| Crystal | Space group | Theory | Remark | Bulk modulus B [GPa] |
|---|---|---|---|---|
| orthorhombic Zn4AuAg3Zr4 | Imm2 | DFT (PBEsol) | - | 123 |
| hexagonal WCoN2 | P6_3mc | PET-OMat-S (machine-learned potential) | not the ground state | 251 |